{"formula": "Co3CdN", "sg": "Pm-3m", "case": "(110) surface", "xc": "DFT-r2SCAN", "vacuum work function [eV]": 4.47}
{"formula": "tetragonal intermetallic LaSnBi(112)", "sg": "#129", "xc": "r²SCAN+rVV10", "vacuum work function [eV]": 3.87}
{"formula": "orthorhombic MnAlB (manganese aluminum boride)", "sg": "#63", "case": "(170)-oriented surface", "xc": "DFT-r2SCAN", "vacuum work function [eV]": 4.38}
{"formula": "TiIrGe", "sg": "Ima2", "case": "(110) surface", "xc": "DFT-r2SCAN", "vacuum work function [eV]": 4.33}
{"formula": "tetragonal intermetallic MnTl3(001)", "sg": "#136", "xc": "DFT-r2SCAN", "vacuum work function [eV]": 3.85}
{"formula": "BiInO2", "sg": "R-3m", "case": "(01-18) surface", "xc": "r²SCAN+rVV10", "vacuum work function [eV]": 3.88}
{"formula": "cubic intermetallic ThHg2Sn(100)", "sg": "#225", "xc": "DFT-r2SCAN", "vacuum work function [eV]": 3.66}
{"formula": "CaPt4Ge2", "sg": "P42/mnm", "case": "(201) surface", "xc": "DFT-r2SCAN", "vacuum work function [eV]": 4.35}
{"formula": "cubic intermetallic CrIn4(321)", "sg": "#229", "xc": "DFT-r2SCAN", "vacuum work function [eV]": 4.06}
{"formula": "GeSi7", "sg": "R3m", "case": "(11-20) surface", "xc": "DFT-r2SCAN", "vacuum work function [eV]": 4.69}
{"formula": "cubic intermetallic ZrWTc2(110)", "sg": "#225", "xc": "DFT-r2SCAN", "vacuum work function [eV]": 4.45}
{"formula": "cubic intermetallic Gd2IrHg(110)", "sg": "#225", "xc": "r²SCAN+rVV10", "vacuum work function [eV]": 3.44}
{"formula": "orthorhombic intermetallic IrCu3(011)", "sg": "#62", "xc": "DFT-r2SCAN", "vacuum work function [eV]": 4.57}
{"formula": "orthorhombic intermetallic Hf6Fe5Cu(011)", "sg": "#71", "xc": "DFT-r2SCAN", "vacuum work function [eV]": 3.71}
{"formula": "hexagonal intermetallic Au5Tl(30-31)", "sg": "#191", "xc": "DFT-r2SCAN", "vacuum work function [eV]": 4.38}
{"formula": "tetragonal intermetallic Ti2CrRh(103)", "sg": "#123", "xc": "DFT-r2SCAN", "vacuum work function [eV]": 4.08}
{"formula": "orthorhombic Ho4AlSe2 (holmium aluminum selenide)", "sg": "#63", "case": "(023)-oriented surface", "xc": "r²SCAN+rVV10", "vacuum work function [eV]": 3.29}
{"formula": "tetragonal LaCu2GaGe (lanthanum copper gallium germanide)", "sg": "#129", "case": "(103)-oriented surface", "xc": "DFT-r2SCAN", "vacuum work function [eV]": 3.90}
{"formula": "orthorhombic Er3Fe2Si3 (erbium iron silicide)", "sg": "#63", "case": "(010)-oriented surface", "xc": "DFT-r2SCAN", "vacuum work function [eV]": 2.96}
{"formula": "orthorhombic intermetallic CaFeAl4(102)", "sg": "#51", "xc": "DFT-r2SCAN", "vacuum work function [eV]": 3.70}
{"formula": "orthorhombic MgZr3O (magnesium zirconium oxide)", "sg": "#63", "case": "(130)-oriented surface", "xc": "DFT-r2SCAN", "vacuum work function [eV]": 3.61}
{"formula": "ZrFe3Ge2", "sg": "P63/mmc", "case": "(10-12) surface", "xc": "DFT-r2SCAN", "vacuum work function [eV]": 3.96}
{"formula": "ZrNiSi2", "sg": "Cmcm", "case": "(110) surface, no spin", "xc": "DFT-r2SCAN", "vacuum work function [eV]": 3.73}
{"formula": "tetragonal intermetallic Zr2Ir(321)", "sg": "#140", "xc": "DFT-r2SCAN", "vacuum work function [eV]": 3.65}
{"formula": "MnCuAl2", "sg": "I4/mmm", "case": "(213) surface", "xc": "DFT-r2SCAN", "vacuum work function [eV]": 4.41}
{"formula": "hexagonal C1 Ge1 Ti1 V1(10-10)", "sg": "#186", "xc": "DFT-r2SCAN", "vacuum work function [eV]": 4.01}
{"formula": "TiCoPt", "sg": "P4/nmm", "case": "(112) surface", "xc": "DFT-r2SCAN", "vacuum work function [eV]": 4.13}
{"formula": "Nb4CoSi", "sg": "P4/mcc", "case": "(201) surface, no spin", "xc": "DFT-PBEsol", "vacuum work function [eV]": 4.06}
{"formula": "Ni2TaAl", "sg": "Fm-3m", "case": "(110) surface, no spin", "xc": "DFT-r2SCAN", "vacuum work function [eV]": 4.48}
{"formula": "tetragonal intermetallic VRh8(411)", "sg": "#139", "xc": "DFT-r2SCAN", "vacuum work function [eV]": 4.75}
{"formula": "Ni2TiAl", "sg": "Fm-3m", "case": "(331) surface, no spin", "xc": "DFT-r2SCAN", "vacuum work function [eV]": 3.94}
{"formula": "cubic intermetallic VW3(110)", "sg": "#225", "xc": "DFT-r2SCAN", "vacuum work function [eV]": 4.80}